DFT results

## K<sub>2</sub>NaZnF<sub>6</sub> (space group I4/m)
HSE06 results
remark: without LO-TO splitting
top optical phonon: 487 cm-1

## ordered Hf<sub>1.5</sub>Ti<sub>1.5</sub>Ir (space group R32)
MACE-MPA-0 (machine-learned potential) results
remark: doubtful: it relaxed to a cell whose proportions differ from the given one's by over 8%
lowest optical phonon at the zone centre (negative if imaginary): 31.99 cm⁻¹

## W2RuPt (space group Pmmm)
PBEsol results
energy of formation: -0.14 eV/atom

## CdS (space group P3m1), with the lattice vectors of HgS
GW (G₀W₀@r2SCAN) results
computed band gap: 2.08 eV
observed: unstrained CdS (hexagonal): band gap = 2.5 eV (direct, bulk)

## matlockite-type BiOBr, ε<sub>biax</sub> = -4.5% in the (001) plane
MN15 results
computed band gap: 5.15 eV
observed: unstrained BiOBr (matlockite (PbFCl type), P4/nmm): band gap = 2.8 eV (approximate)

## Ga<sub>5</sub>AlP<sub>2</sub>As<sub>4</sub> (space group Pmm2)
SCAN results
energy of formation: -0.43 eV/atom

## Fe<sub>2</sub>Pt (space group P-3m1)
r2SCAN results
density of states within about 0.2 eV of the Fermi level: 0.958 states/eV per atom
spin polarisation near the Fermi level: -70.76 %
largest spin moment on one atom: 3.168 μB

## CaCdPH (space group P6<sub>3</sub>mc)
PBEsol+SOC results
mean electron mass: 0.44 m_e